Computed values

| Compound | Space group | System | Theory | Remark | Result | experiment |
|---|---|---|---|---|---|---|
| HfMoNbN3 | Imm2, no. 44 | - | r2SCAN | doubtful: it includes the strain energy of another functional's geometry | formation energy -1.19 eV/atom | - |
| cubic zinc(II) selenide | - | under biaxial strain of -2.25% in the (110) plane, other dimensions fixed | HSE06@PBE | - | computed band gap 2.52 eV | unstrained ZnSe (F-43m): band gap 2.8 eV (0 K) |